Compound  Space group  Theory  Result
ordered Hf0.5Zr0.5Au3  #12  DFT-r2SCAN  λ at the reflectance dip 440 nm; reflectivity at the dip 38 %
HfVCo4  #216  DFT-r2SCAN  cell volume per atom 12.9 A^3/atom
LaCoSb3  Pbcm  DFT-r2SCAN  La 5d electron count per atom (filled states) 2.2; band center ε_5d − E_F of occupied La states -2.68 eV; La 4f electron count per atom (filled states) 0.2; band center ε_4f − E_F of occupied La states -1.56 eV; Co 3d electron count per atom (filled states) 8.0; band center ε_3d − E_F of occupied Co states -1.78 eV
La3SeS3  #148  r2SCAN+rVV10  shear elastic modulus 32.3 GPa; E 83.9 GPa; Poisson's ratio 0.30; mass per unit volume 5.11 g/cm³; bulk modulus under hydrostatic loading 69.5 GPa; A^U 0.06
YbSi3  #139  DFT-r2SCAN  orbital-resolved DOS at E_F for Yb 5d (eV⁻¹ per Yb atom) 0.33; orbital-resolved DOS at E_F for Yb 4f (eV⁻¹ per Yb atom) 0.71; orbital-resolved DOS at E_F for Si 3p (eV⁻¹ per Si atom) 0.30
C10H12O4S  P21  r2SCAN+rVV10  average Bader charge of C 0.15 e; average Bader charge of H 0.08 e; average Bader charge of O -1.28 e; average Bader charge of S 2.63 e
TiV5W4  #123  DFT-r2SCAN  interband ε_2 at 3 eV 20; interband ε_2 at 5 eV 19
V2MnSi6  #21  DFT-r2SCAN  volume magnetization μ_0M 0.10 T; spin polarization at the Fermi level -83 %
ScAmO3  Pnma  DFT-r2SCAN  hull distance 10 meV per atom; atomization energy per atom 6.49 eV atom⁻¹; mass per unit volume 8.69 g/cm³; ΔE_f with SOC -3.559 eV atom⁻¹
Sc2PtAl  P4/mmm  DFT-r2SCAN  plasma frequency 4.30 eV; rms electron group velocity at E_F 6.24 ×10⁵ m/s; ρ_0λ product 17.1 ×10⁻¹⁶ Ω m²; minimum unscreened plasma frequency 3.54 eV; largest principal value of ω_p 4.63 eV; figure of merit ρλ along the optimal transport axis 14.8 ×10⁻¹⁶ Ω m²
YMg9Au3  #12  DFT-r2SCAN  stiffness matrix element C11 110 GPa; stiffness matrix element C12 41.2 GPa; stiffness matrix element C13 40.1 GPa; stiffness matrix element C22 88.0 GPa; stiffness matrix element C23 53.3 GPa; stiffness matrix element C33 95.4 GPa
CuAgGa4  P4/mmm  DFT-r2SCAN  width of the hyperbolic region 0.00 eV; mean imaginary dielectric constant ε₂ due to interband transitions at wavelengths of 800 to 2500 nm 43
BaMgIrAl2  #123  DFT-r2SCAN  average Bader charge of Ba 0.96 e; average Bader charge of Mg 1.39 e; average Bader charge of Ir -4.97 e; average Bader charge of Al 1.31 e
ZrIr2Si2  #129  DFT-r2SCAN  average Bader volume of Zr 14.1 Å^3; average Bader volume of Ir 23.4 Å^3; average Bader volume of Si 8.8 Å^3
Y2Ni4GaSn3  #115  DFT-r2SCAN  interband ε_2 at 3 eV 9.5; interband ε_2 at 5 eV 8.7
La3Cu4Zn2  #12  DFT-r2SCAN  average Bader volume of La 23.2 Å^3; average Bader volume of Cu 20.4 Å^3; average Bader volume of Zn 20.5 Å^3
HfFe4P12  Im-3  DFT-r2SCAN  shear elastic modulus 134 GPa; E 318 GPa; Poisson's ratio 0.19; mass per unit volume 5.60 g/cm³; bulk modulus under hydrostatic loading 172 GPa; A^U 0.03
FrPdF5  #74  DFT-r2SCAN  hull distance 48 meV per atom; mass per unit volume 5.07 g/cm³; ΔE_f with SOC -1.936 eV atom⁻¹
ordered Mg0.75Cd0.25Te  #215  r2SCAN+rVV10  conduction-band effective mass 0.20 m₀
Zr3Co3Ga  #63  DFT-r2SCAN  orbital-resolved DOS at E_F for Zr 4d (eV⁻¹ per Zr atom) 0.71; orbital-resolved DOS at E_F for Co 3d (eV⁻¹ per Co atom) 0.59; orbital-resolved DOS at E_F for Ga 4s (eV⁻¹ per Ga atom) 0.023; orbital-resolved DOS at E_F for Ga 4p (eV⁻¹ per Ga atom) 0.37
Pd8B2Sb  #12  DFT-r2SCAN  plasma frequency 4.40 eV; rms electron group velocity at E_F 5.42 ×10⁵ m/s; ρ_0λ product 14.5 ×10⁻¹⁶ Ω m²; minimum unscreened plasma frequency 3.83 eV; largest principal value of ω_p 4.81 eV; figure of merit ρλ along the optimal transport axis 11.9 ×10⁻¹⁶ Ω m²
Ca3AgGe3  #12  DFT-r2SCAN  average Bader volume of Ca 14.9 Å^3; average Bader volume of Ag 24.8 Å^3; average Bader volume of Ge 31.5 Å^3
PaGeMoO6  #163  r2SCAN+U  V_zz(Ge) 0.54 ×10²¹ V/m²; Ge quadrupolar asymmetry parameter η_Q 0.04; Ge NQCC (absolute value) 2.56 MHz; frequency of the uppermost Ge NQR line 0.426 MHz; V_zz(Mo) 0.82 ×10²¹ V/m²; Mo quadrupolar asymmetry parameter η_Q 0.07
FeRh4Zn2Si  #123  DFT-r2SCAN  computed band gap 0.00 eV
V5Ir4Pt  #123  DFT-r2SCAN  plasma frequency 5.29 eV; rms electron group velocity at E_F 3.89 ×10⁵ m/s; ρ_0λ product 7.60 ×10⁻¹⁶ Ω m²; minimum unscreened plasma frequency 4.21 eV; largest principal value of ω_p 5.75 eV; figure of merit ρλ along the optimal transport axis 6.20 ×10⁻¹⁶ Ω m²
MgCl2·H2O  Pnma  r2SCAN+rVV10  stiffness matrix element C11 61.1 GPa; stiffness matrix element C12 15.4 GPa; stiffness matrix element C13 14.2 GPa; stiffness matrix element C22 61.3 GPa; stiffness matrix element C23 11.3 GPa; stiffness matrix element C33 46.9 GPa
C7H11Cl3O  #2  r2SCAN+rVV10  computed band gap 3.60 eV
Lu2CuPo2O6(SO4)2  #2  r2SCAN+U  average Bader charge of Lu 2.31 e; average Bader charge of Cu 1.23 e; average Bader charge of Po 2.40 e; average Bader charge of S 4.10 e; average Bader charge of O -1.35 e
V2P  #189  DFT-r2SCAN  λ at the reflectance dip 500 nm; reflectivity at the dip 56 %
Na4AlCr3O8  #166  r2SCAN+U  Al 3p electron count per atom (filled states) 0.6; mean energy of the filled aluminum 3p states measured from the valence band edge -4.57 eV; Cr 3d electron count per atom (filled states) 4.1; mean energy of the filled chromium 3d states measured from the valence band edge -2.08 eV; O 2p electron count per atom (filled states) 5.1; mean energy of the filled oxygen 2p states measured from the valence band edge -3.26 eV
Mn11Si5  #221  DFT-r2SCAN  Mn 3d electron count per atom (filled states) 6.0; band center ε_3d − E_F of occupied Mn states -2.42 eV; Si 3p electron count per atom (filled states) 3.0; band center ε_3p − E_F of occupied Si states -4.79 eV
YV6Sn2Ge4  #191  DFT-r2SCAN  average Bader charge of Y 1.57 e; average Bader charge of V 0.62 e; average Bader charge of Sn -0.68 e; average Bader charge of Ge -0.98 e